Q: What does TASK give for a Se vacancy near the interface of h-BN on monolayer WSe2 (1.6 Å deep in single-layer WSe$_{2}$ (interface 2), W-coordinated site, CN = 3) (remark: one site in one model; one charge is only metastable; includes a wider rearrangement of the stack; not converged with the cell's size; the same calculation in HSE06 missed its lab check)?
A: The CTL (-1/-2) referenced to the VBM of single-layer WSe$_{2}$ is 1.97 eV.

Task: estimate the r²SCAN+rVV10 result for an O vacancy with added N near the interface of amorphous HfO2 on monolayer WSe2 (in the amorphous HfO$_{2}$, 2.0 Å away from interface 1) (remark: one site in one model; a metastable level in HSE06; includes a wider rearrangement of the stack; the same calculation in HSE06 missed its lab check).
Answer: CTL (+1/0) referenced to the VBM of single-layer WSe$_{2}$ 0.12 eV